{"formula": "Ag3 Ba1 F6", "sg": "No. 65", "xc": "DFT (r2SCAN)", "energy separation to the next valence band of the same spin [eV]": 0.04}
{"formula": "Br1 H2 Np1", "sg": "No. 166", "xc": "r2SCAN+rVV10", "energy separation to the next valence band of the same spin [eV]": 0.07}
{"formula": "Ra2MnTaO6", "sg": "I4/mmm", "xc": "r2SCAN+U", "energy separation to the next valence band of the same spin [eV]": 0.42}
{"formula": "Br4 Er1 Gd1 H2", "sg": "No. 187", "xc": "r2SCAN+rVV10", "energy separation to the next valence band of the same spin [eV]": 0.28}
{"formula": "B3 Eu1 Li1 S6", "sg": "No. 9", "xc": "DFT (r2SCAN)", "energy separation to the next valence band of the same spin [eV]": 0.00, "magnitude of the VBM offset between spin channels [eV]": 2.41}
{"formula": "LiNiO2", "sg": "C2/m", "xc": "r2SCAN+U", "energy separation to the next valence band of the same spin [eV]": 1.01}
{"formula": "Cl8 Ga2 Pa1", "sg": "No. 12", "xc": "r2SCAN+rVV10", "energy separation to the next valence band of the same spin [eV]": 2.12, "magnitude of the VBM offset between spin channels [eV]": 2.12}
{"formula": "Co1 Na1 O8 S2", "sg": "No. 12", "xc": "r2SCAN+U", "energy separation to the next valence band of the same spin [eV]": 0.08}
{"formula": "Al1 Fe1 O6 Y2", "sg": "No. 14", "xc": "r2SCAN+U", "energy separation to the next valence band of the same spin [eV]": 0.00}
{"formula": "Ag3(PO4)2", "sg": "P21/c", "xc": "DFT (r2SCAN)", "energy separation to the next valence band of the same spin [eV]": 0.00}
{"formula": "Ag1 F6 K1 Na1", "sg": "No. 5", "xc": "DFT (r2SCAN)", "energy separation to the next valence band of the same spin [eV]": 1.12, "magnitude of the VBM offset between spin channels [eV]": 0.97}
{"formula": "Cs2Y2USe6", "sg": "C2/m", "xc": "r2SCAN+rVV10", "energy separation to the next valence band of the same spin [eV]": 0.02}
{"formula": "Be1 N3 Np1 Sr1", "sg": "No. 11", "xc": "DFT (r2SCAN)", "energy separation to the next valence band of the same spin [eV]": 0.34}
{"formula": "Sr2OsO5", "sg": "Pnma", "xc": "DFT (r2SCAN)", "energy separation to the next valence band of the same spin [eV]": 0.00}
{"formula": "SrFeN3", "sg": "Cmcm", "xc": "DFT (r2SCAN)", "energy separation to the next valence band of the same spin [eV]": 1.24}
{"formula": "Ce1 La3 Se8 Tl4", "sg": "No. 166", "xc": "r2SCAN+rVV10", "energy separation to the next valence band of the same spin [eV]": 0.59, "magnitude of the VBM offset between spin channels [eV]": 0.57}